Simulation summary

compound, case, theory, remark, result
bare Ru(0001), "methoxo(methyl)bis(methylcyclopentadienyl)hafnium adsorbed on a full inhibitor layer of trimethoxy(propyl)silane (bound by Si(nPr)(OMe)3 → SiC6H15O3* + ½ H2; 1.9 per nm²), 1.57 nm² cell, gas at 10 Pa", transition-state theory on optB88-vdW//r²SCAN+rVV10, not checked against measurements; with estimated vibrations, "log10 of the equilibrium fractional coverage of the molecular (non-dissociated) precursor state at 250 °C, ignoring its reactions -6.1"
a-HfO₂ with a surface OH coverage of 6.7 per nm², "dichlorobis(cyclopentadienyl)hafnium adsorbed on a full inhibitor layer of (dimethylamino)trimethylsilane (bound by SiMe3(NMe2) + H* → SiC3H9* + C2H7N; 2.5 per nm²), 1.19 nm² cell, gas at 10 Pa", transition-state theory on HSE06-D3(BJ)//r²SCAN+rVV10, not checked against measurements; one patch of a glass that a learned potential made; with estimated vibrations, "log10 of the equilibrium fractional coverage of the molecular (non-dissociated) precursor state at 250 °C, ignoring its reactions -5.5"
a-SiO₂ with a surface OH coverage of 4.1 per nm², "MoCl5 adsorbed on a full inhibitor layer of butyltrihydroxysilane (bound by Si(nBu)(OH)3 + H* → SiC4H11O2* + H2O; 2.8 per nm²), 1.45 nm² cell, gas at 10 Pa", transition-state theory on rev-vdW-DF2//r²SCAN+rVV10, not checked against measurements; one patch of a glass that a learned potential made; the slab has a lower form; with estimated vibrations, "log10 of the equilibrium fractional coverage of the molecular (non-dissociated) precursor state at 400 °C, ignoring its reactions -6.6"
a-Al₂O₃ with a surface OH coverage of 7.2 per nm², "bis(tert-butylimido)bis(dimethylamido)molybdenum adsorbed on a full inhibitor layer of butylphosphonic acid (bound by BuPO3H2 + OH* → PC4H10O3* + H2O; 5.4 per nm²), 1.11 nm² cell, gas at 10 Pa", transition-state theory on ωB97M-V//r²SCAN+rVV10, not checked against measurements; crowded by its periodic images; one patch of a glass that a learned potential made; the reference layer relaxed to a lower form; the slab has a lower form; with estimated vibrations, "log10 of the equilibrium fractional coverage of the molecular (non-dissociated) precursor state at 250 °C, ignoring its reactions -7.9"
amorphous Si3N4 with 4.3 NH2 and 4.3 NH per nm², "Mo(CO)6 adsorbed on a full inhibitor layer of butanoic acid (bound by nPrCOOH + NH2* → C4H7O2* + NH3; 4.3 per nm²), 1.16 nm² cell, gas at 10 Pa", transition-state theory on optB88-vdW//r²SCAN+rVV10, not checked against measurements; one patch of a glass that a learned potential made; the slab has a lower form; with estimated vibrations, "log10 of the equilibrium fractional coverage of the molecular (non-dissociated) precursor state at 250 °C, ignoring its reactions -6.9"
"W (110), bare", "W(CO)6 adsorbed, 1.13 nm² cell, gas at 10 Pa", transition-state theory on r²SCAN+rVV10, the adsorbed molecule has a nearly broken bond, "log10 of the equilibrium fractional coverage of the molecular (non-dissociated) precursor state at 250 °C, ignoring its reactions 0.0"